Calculated properties

BaAg₃ (Pnma, no. 62) / r2SCAN / ρλ along the worst axis 31.4 ×10⁻¹⁶ Ω m²
Mn₆RuRh (P4/mmm, no. 123) / r2SCAN+SOC / magnetocrystalline anisotropy coefficient 1.05 MJ/m³ / magnetic anisotropy energy (MAE) 0.12 meV per magnetic atom / anisotropy field B_a 3.1 T / dimensionless magnetic hardness (κ) 1.33 / upper bound on (BH)_max 148 kJ/m³ / spin-only magnetisation 0.86 T
CrPd₄Au₂ (P1, no. 1) / r2SCAN / modulus of the Cr atomic spin moment with SO coupling 3.48 Bohr magnetons
Hg2RuF6 (C2/m) / r2SCAN+rVV10 / shortest Ru–F bond length 1.88 angstrom / first-neighbor distance r(Hg–Hg) 2.73 angstrom